First-principles data

When vanadium at a substitutional site in α-Cr (12.5% V doping) is calculated with GGA-PBE (remark: doubtful), the lattice constant a is 2.863 Å, the ⟨d⟩ from the doped site to its 8 NNs is 2.480 Å and the volumetric strain based on volume per atom is 1.645 %. When FeNi$_3$(100) surface [Pmmn, orthorhombic] (4.0 Å thick film) is calculated with GGA-PBE, the calculated band-gap energy is 0.00 eV.